Simulation summary

[r2SCAN with HSE06's shift] amorphous As24Se37Si39 (remark: a learned potential made the glass): index of refraction (n) for 1550 nm light = 2.699